First-principles data

Task: estimate the r²SCAN+rVV10 result for Ba3O2 in I41md.
Answer: bulk modulus 20 GPa

Task: estimate the r²SCAN+rVV10 result for trigonal palladium indium selenide (Pd$_{2}$InSe$_{3}$) in P$\bar{3}$m1.
Answer: bulk modulus 65 GPa